Calculated properties

Within PET-OMat-S (machine-learned potential), ordered HgS0.25Se0.75 [P3m1, No. 156] is found to have a lowest optical phonon frequency at Γ (imaginary shown as negative) of 21.45 cm⁻¹. Within PET-OMat-S (machine-learned potential), zirconium rhodium palladium phosphide (Zr4RhPdP2) [Pm, No. 6] is found to have a lowest optical phonon frequency at Γ (imaginary shown as negative) of 97.63 cm⁻¹. ordered Ga0.5Al0.5P0.5As0.5 [Pmm2, No. 25] ((001) plane strained biaxially by -1%) was studied in DFT-PBEsol, where its lowest optical phonon frequency at Γ (imaginary shown as negative) equals 91.45 cm⁻¹, its orientationally averaged electronic relative permittivity εr,∞ equals 10.32 and its directionally averaged long-wavelength refractive index equals 3.213. Within PET-OMat-S (machine-learned potential), YPt2Zn3 intermetallic [P6/mmm, No. 191] is found to have a lowest optical phonon frequency at Γ (imaginary shown as negative) of 64.00 cm⁻¹. Ag9InSn2 intermetallic [P-6m2, No. 187] was studied in PET-OMat-S (machine-learned potential), where its lowest optical phonon frequency at Γ (imaginary shown as negative) equals 10.25 cm⁻¹. Y8AlSb3Te4 [R-3m, No. 166] was studied in MACE-MPA-0 (machine-learned potential), where its lowest optical phonon frequency at Γ (imaginary shown as negative) equals 53.05 cm⁻¹. C12H4I4O2S4 [P-1, No. 2] was studied in r²SCAN+rVV10, where its lowest optical phonon frequency at Γ (imaginary shown as negative) equals 36.31 cm⁻¹. Within DFT-PBEsol, rubidium magnesium phosphide (RbMgP) [P4/nmm, No. 129] is found to have a lowest optical phonon frequency at Γ (imaginary shown as negative) of 74.02 cm⁻¹, an orientationally averaged electronic relative permittivity εr,∞ of 6.279 and a directionally averaged long-wavelength refractive index of 2.506. Within DFT-PBEsol, Rh6PtCu intermetallic [C2/m, No. 12] is found to have a lowest optical phonon frequency at Γ (imaginary shown as negative) of 128.0 cm⁻¹. Within PET-MAD-S 1.6 (machine-learned potential), scandium silver selenide (Sc5AgSe8) [I-4, No. 82] is found to have a lowest optical phonon frequency at Γ (imaginary shown as negative) of -79.46 cm⁻¹. lanthanum sodium selenide (LaNa3Se3) [R-3, No. 148] was studied in PET-OMAD-S (machine-learned potential), where its lowest optical phonon frequency at Γ (imaginary shown as negative) equals 39.67 cm⁻¹. Within DFT (r2SCAN), a free-standing 2D crystal of potassium oxide (K2O) (lattice parameters set to Tl2O values) is found to have a lowest optical phonon frequency at Γ (imaginary shown as negative) of 141.2 cm⁻¹. La2Ni3MnGe4 [P-4m2] was studied in DFT-PBEsol, where its lowest optical phonon frequency at Γ (imaginary shown as negative) equals 76.91 cm⁻¹. V5Ru intermetallic [P4/mmm, No. 123] was studied in DFT-PBEsol, where its lowest optical phonon frequency at Γ (imaginary shown as negative) equals 107.9 cm⁻¹. Within PET-MAD-S 1.6+D3(BJ) (machine-learned potential), La2Se2HF [P-6m2] is found to have a lowest optical phonon frequency at Γ (imaginary shown as negative) of 82.57 cm⁻¹. Mg2CdZnO4 [Pm] (+1.6% uniaxial strain along [100]) was studied in DFT-PBEsol, where its lowest optical phonon frequency at Γ (imaginary shown as negative) equals 73.32 cm⁻¹, its orientationally averaged electronic relative permittivity εr,∞ equals 4.084 and its directionally averaged long-wavelength refractive index equals 2.021. Within PET-OMat-S (machine-learned potential), BaNiPb3 intermetallic [I4mm, No. 107] is found to have a lowest optical phonon frequency at Γ (imaginary shown as negative) of 51.03 cm⁻¹. Within PET-MAD-S 1.6 (machine-learned potential), CaIrIn2 [Cmcm] is found to have a lowest optical phonon frequency at Γ (imaginary shown as negative) of 79.18 cm⁻¹. strontium yttrium ruthenium oxide (Sr2YRuO6) [P4/mmm, No. 123] was studied in SevenNet-0 (machine-learned potential), where its lowest optical phonon frequency at Γ (imaginary shown as negative) equals -183.1 cm⁻¹. Within MACE-MPA-0 (machine-learned potential), Cd2SnPbP3Bi [P1, No. 1] is found to have a lowest optical phonon frequency at Γ (imaginary shown as negative) of 30.99 cm⁻¹. Within PET-OMat-S (machine-learned potential), manganese zinc carbide (Mn2ZnC) [R-3m, No. 166] is found to have a lowest optical phonon frequency at Γ (imaginary shown as negative) of 119.4 cm⁻¹. Within PET-OMat-S (machine-learned potential), Ru3Ir2Co7 [P3m1] is found to have a lowest optical phonon frequency at Γ (imaginary shown as negative) of 36.85 cm⁻¹. Within GAM, cesium zinc iodide (CsZn2I5) [C2, No. 5] is found to have a lowest optical phonon frequency at Γ (imaginary shown as negative) of 16.38 cm⁻¹. Within PET-OMat-S (machine-learned potential), Au2SiSTe2 [I4mm, No. 107] is found to have a lowest optical phonon frequency at Γ (imaginary shown as negative) of 29.12 cm⁻¹.